When the trigonal AuPt2Ba6 (10-10) surface in No. 162 (13.7 Å film) is calculated with r²SCAN, the density of electronic states g(E) within roughly 0.2 eV on either side of the Fermi level is 0.747 states/eV per atom.
When tetragonal RhNb4Ti4 in No. 139 is calculated with rev-vdW-DF2, the density of electronic states g(E) within roughly 0.2 eV on either side of the Fermi level is 1.527 states/eV per atom.